Simulation summary

## bulk diffusion of N in Ir
GGA-PBEsol results
remark: the same calculation in r2SCAN missed its lab check
hopping barrier of interstitial N: 2.11 eV